Simulation summary

According to SCAN, a neutral O vacancy (site 4 of 5) in Pb2TiHfO6 [Pmm2] (30-atom cell, from the pure elements) (remark: doubtful: it includes the strain energy of another functional's geometry) has a formation energy of 5.17 eV.

At the PBE level, ordered Sc₀.₅Ga₀.₅N [#156] shows a theoretical E_g^dir of 2.172 eV.

At the PBEsol level, ordered In₀.₂Ga₀.₂Al₀.₆As [#8] shows an atomic volume of 23.8 Å3/atom.

According to SCAN, the Ti-Ru-Al compound Ti₂RuAl [#123] has an electronic DOS in a window of about ±0.2 eV centered on the Fermi energy of 0.853 states/eV per atom and a Fermi velocity averaged over the Fermi surface of 2.443 10⁵ m/s.

According to r²SCAN+D3(BJ)-ATM, ordered HfSnSe₁.₅S₂.₅ [#8] (remark: doubtful: it includes the strain energy of another functional's geometry) has an excess enthalpy over a mechanical mixture of P3m1 HfSnS₄ and P3m1 HfSnSe₄ of -5.598 meV/atom.

According to LDA, a neutral Si vacancy (site 2 of 2) in ordered Ge₀.₂₅Si₀.₇₅O₂ [#65] (24-atom supercell, elemental reference states) (remark: doubtful: it includes the strain energy of another functional's geometry) has a formation energy of 14.91 eV.

At the PBE level, face-centered cubic Pd shows an electronic DOS in a window of about ±0.2 eV centered on the Fermi energy of 2.256 states/eV per atom and a Fermi velocity averaged over the Fermi surface of 2.797 10⁵ m/s.

At the PET-OMAD-S (machine-learned potential) level, TlSe-type TlInS₂(100) surface [#140] (film 3.9 angstroms in thickness) shows a surface formation energy of 0.21 J m-2.